Computed values

- interstitial O at the metastable form of the Σ5 (310)[001] symmetric tilt grain boundary in θ-CuAl2, one solute atom per 0.91 nm²: r²SCAN (remark: not checked against measurements; a lower structure may exist) ΔW_sep per solute atom (Rice-Wang), as-cleaved solute site, negative for embrittlement 0.12 eV, work of separation with solute minus that without, per area (solute not moved to another surface site after cleavage) 0.02 J/m2, segregation energy to the free surface from an interstitial site in bulk CuAl2, solute left where cleavage leaves it (negative if bound) -0.23 eV